an interstitial O2 molecule in amorphous In-Ga-Zn oxide (In:Ga:Zn = 3:1:1), at a site beside a void where it rests at charge 0 as a triplet O2 molecule, with O bonded to In at 2.59 Å, and O bonded to no metal, Fermi level at the conduction band minimum, against O2 gas by HISS (remark: a learned potential made the glass; not checked against measurements, and a related check on crystals missed; without dispersion; one site in one model) -> formation energy of the defect in the 0 charge state 1.18 eV
amorphous TiO2 with 4.1×10¹⁴ OH/cm², reaction O-[C5H13O2Si]* + HfCl4 → O-HfCl3* + [C5H13O2Si]Cl* at a full inhibitor layer of trimethoxy(propyl)silane (bound by Si(nPr)(OMe)3 + H* → SiC5H13O2* + CH4O; 2.0 per nm²), less one molecule per cell,, 1.46 nm² cell, gas at 10 Pa by transition-state theory on r²SCAN+rVV10 (remark: not checked against measurements; one patch of a glass that a learned potential made; with estimated vibrations) -> log10 A (s⁻¹), reaction from the adsorbed state, 250 °C 13.1, log10 of the rate constant from the adsorbed state in s⁻¹ at 250 °C -1.4
bare Ru(0001) slab, surface Ru atom (bonded to 9 Ru, and to N of the adsorbate; 0.1 Å above the adsorbate-free surface's top heavy atom) beside intact adsorbed SiMe3(NMe2), coverage 0.99 per nm² by r²SCAN ΔSCF on r²SCAN+rVV10 geometries (remark: its lab check passed, but had no case like this) -> Ru 3d5/2 BE (vs. EF, one-point calibration to experiment) 279.75 eV, Ru 3d5/2 chemical shift referenced to the substrate's own Ru 3d5/2 line -0.25 eV, initial-state contribution to the substrate-referenced ruthenium 3d5/2 binding-energy shift -0.20 eV, Ru 3d5/2 XPS shift due to final-state effects, measured from the substrate's own peak -0.05 eV
ZB GaAs, Sn atom occupying a Ga lattice site (Sn_Ga), charge +1, no free-carrier scattering, 1e20 defects/cm³ by r²SCAN + T-matrix and Boltzmann transport (remark: this method missed its lab check on dopants that give free carriers; the defect's scattering is probably a little low) -> relative reduction in κph (300 K) 18 %, extra thermal resistivity at T = 300 K 5.3 m K/kW
single Au adatom on a free-standing h-BN monolayer containing a single B vacancy, where it lands by r²SCAN+rVV10 (remark: this method missed its lab check) -> atom-to-midplane distance of the sheet 1.42 Å
a-SiO2 surface, OH coverage 4.1 nm⁻², reaction OH* + MeSO3H → O3SMe* + H2O (surface group's replacement), 1.45 nm² cell by HSE06-D3(BJ)//r²SCAN+rVV10 (remark: not checked against measurements; one patch of a glass that a learned potential made) -> energy barrier measured from the adsorbed state 0.95 eV, ΔETS with reactants at infinite separation as reference -0.26 eV, reverse activation energy from the adsorbed products 0.75 eV
gas-phase reaction TeHI → TeH + I by PBE0-D3(BJ) (remark: spin-orbit coupling is treated only roughly) -> bond dissociation enthalpy at 298 K 162.3 kJ/mol, reaction entropy change at 298 K, 1 bar 102 J/(mol K)
CH4 adsorbed on amorphous Al2O3 with 7.2 F per nm², coverage 0.90 per nm², intact by r²SCAN+rVV10 (remark: one small patch, and a learned potential made the glass; the surface is metastable, as it has a lower form) -> surface distortion energy 0.04 eV, adsorbate deformation energy 0.02 eV, interaction energy of the deformed adsorbate and surface -0.34 eV, nonlocal vdW term of the adsorption energy -0.11 eV, zero-point vibrational energy difference upon adsorption 0.05 eV, ω_max of the adsorbate (harmonic) 3172 cm-1
CaF2 [Fm-3m], vacancy of F, in its lowest form at each charge by HSE06 (remark: not checked against measurements) -> (0/−) charge transition level above the VBM 8.49 eV, pressure dependence of the (0/-1) level above EV, d(ET − EV)/dP 53 meV/GPa, pressure coefficient of EC − ε(0/-1) 23 meV/GPa
the gas-phase reaction ReBr5 → ReBr4 + Br by a collision-limit estimate on CCSD(T)//PBE0-D3(BJ) (remark: not checked against measurements; a ground state's spin is unsure) -> log10 of the upper limit to the high-pressure-limit rate constant (s⁻¹) at 200 °C -4.2, log10 of the upper limit to the high-pressure-limit rate constant (s⁻¹) at 300 °C -0.5, log10 of the upper limit to the high-pressure-limit rate constant (s⁻¹) at 400 °C 2.1
CoSi2(221) slab [Fm-3m, cubic], outer planes as cut: Co/Si2/Co/Si2 at depths of 0.0/0.4/0.9/1.3 Å by RPBE//rev-vdW-DF2 (remark: not checked against measurements) -> specific surface energy (at mid-range chemical potentials) 1.81 J/m^2
reaction Ir(C2H4)2Cp(g) + Al(CH3)3(g) → IrAl(s) + CpH(g) + 2 C2H4(g) + 2/3 C2H2(g) + 5/3 CH4(g) by RPBE//rev-vdW-DF2 (remark: this method missed its lab check, putting depositions too far uphill) -> reaction energy (electronic) -1.26 eV, thermodynamic driving force as ΔG of reaction at 200 °C, each gas at 1 bar -3.42 eV, thermodynamic driving force as ΔG of reaction at 300 °C, each gas at 1 bar -3.84 eV, thermodynamic driving force as ΔG of reaction at 400 °C, each gas at 1 bar -4.25 eV
amorphous multicomponent oxide with In, Ga and Zn cations in a mole ratio of 2:1:3, O atom (bonded to 2 In and 2 Zn; 3.07 Å from the defect) at interstitial H (charge +1; as a hydroxyl; nearest metals Zn at 2.3 Å, Zn at 2.3 Å, Zn at 2.7 Å, Zn at 2.7 Å and Ga at 2.8 Å) by r²SCAN (remark: such values missed their lab check; a learned potential made the glass) -> C_Q (e²qQ/h) of ¹⁷O 3.20 MHz, η (EFG) 0.19
polar Pca2₁ ZrO2 containing Tb on 6.25% of cation sites together with compensating O-site vacancies on 1.56% of O sites, stress-free, one quasi-random Zr30Tb2O63 cell by r²SCAN (remark: not checked against measurements) -> K_VRH 205 GPa, G_VRH 96 GPa
formation of TiI3* and CH3C(CH2)CH3* from Ti(CH3C(CH2)CH3)I3* on the Al-terminated (110) facet of γ-phase TiAl by harmonic transition-state theory on rev-vdW-DF2 (remark: this method missed its lab check on barriers; only an estimate, as no saddle converged) -> decadic logarithm of the forward rate coefficient in s⁻¹ at 200 °C 11.3, decadic logarithm of the forward rate coefficient in s⁻¹ at 300 °C 11.8, decadic logarithm of the forward rate coefficient in s⁻¹ at 400 °C 12.2, log10 of the reverse rate constant in s⁻¹ at 300 °C, per site at unit coverages 7.2
TS of the protolysis MoO2I2(g) + HCl(g) → MoO2ClI(g) + HI(g), singlet path by ωB97X-D3(BJ) -> absolute frequency of the imaginary mode 613 cm-1, overall charge on the first reactant's atoms by Hirshfeld (stockholder) partitioning 0.08 e
4H-SiC(0001), otherwise H-terminated, reaction SiH2(g) + CH3* → CH2(SiH3)* (insertion in a surface bond) at a surface Si atom, a neighbouring Si bears H, 0.98 nm² cell by rev-vdW-DF2//r²SCAN+rVV10 (remark: not checked against measurements; a structure isn't fully relaxed) -> ΔETS with reactants at infinite separation as reference 0.42 eV
reaction 15/16 Mo3Si(s) + SiH3Cl(g) → 9/16 Mo5Si3(s) + 1/4 SiCl4(g) + 3/2 H2(g) by optB88-vdW//rev-vdW-DF2 (remark: not checked against measurements) -> reaction energy (electronic) -0.60 eV, thermodynamic driving force as ΔG of reaction at 200 °C, each gas at 1 bar -0.94 eV, thermodynamic driving force as ΔG of reaction at 300 °C, each gas at 1 bar -1.00 eV, thermodynamic driving force as ΔG of reaction at 400 °C, each gas at 1 bar -1.06 eV
Σ3 (111)[1-10] symmetric tilt grain boundary in bcc Mo, pulled along its normal at 0 K with the lateral lattice held, 30-site bicrystal 4.5 Å across at its narrowest with boundaries 14 Å apart, 520 eV cutoff by RPBE (remark: not checked against measurements; usually a few % past an instability) -> theoretical tensile strength (peak normal stress) 33.9 GPa
isolated system of one neutral lithium atom and one neutral lutetium atom, lowest electronic state found, classical scattering by the repulsive part of the potential, by centre-of-mass energy by scalar-relativistic LDA (remark: not checked against measurements) -> MTCS at 100 eV 2.10 Å², MTCS at 300 eV 1.11 Å², MTCS at 1000 eV 0.501 Å², MTCS at 3000 eV 0.213 Å²
Si(100)-(2×1):F with one F on each dimer atom, etch step F(g) → F (on its neighbour Si), with the surface's Si-Si parted (the first reaction of F• near the Ge-Si back bond of (*Si)2GeF2; once the site has reacted with 1 F2; Ge in place of the reacting Si atom), 1.18 nm² cell by RPBE//r²SCAN+rVV10 (remark: not checked against measurements) -> ΔE from the separated reactants to the product -2.87 eV
wurtzite-structure Ga0.75Sc0.25N with 12.5% of its cation sites occupied by B, stress-free, one quasi-random Ga30Sc12B6N48 cell by r²SCAN+rVV10 -> mass density 5.135 g/cm^3, effective polar phonon frequency normal to the c axis 508 cm-1, ω_eff,∥ of the polar phonons (∥ c) 468 cm-1
β-Si3N4(0001) substrate with reactive-site densities of 6.0 NH2/nm² and 6.0 NH/nm², reaction N-H* + B2H6 → N-B2H5* + H2 (first ligand exchange), 1.50 nm² cell by r²SCAN+rVV10 (remark: not checked against measurements; other bonds change too) -> reaction energy with both reactants and products at infinite separation -0.72 eV, E(adsorbed products) − E(separated reactants), before desorption -0.77 eV, desorption energy of the gas-phase product 0.05 eV
Ti3AlC(001)/m-HfO2(001)/Ti3AlC(001) MIM structure, O atom (bonded to 3 Hf at 2.06 to 2.22 Å; 3.0 Å from the defect's centre; 3.2 Å into the monoclinic HfO2(001) from the electrode's outer plane) at interstitial O (2.1 Å into the monoclinic HfO2(001) from the electrode's outer plane) in a stack by PBEsol ΔSCF on r²SCAN geometries (remark: atoms' shifts narrowly missed their lab check; one small model of the interface; includes a wider rearrangement of the stack; the stack's own moments are left out; the oxide's binding energies are probably too high) -> O 1s BE (vs. EF, calibrated to one measured line) 531.32 eV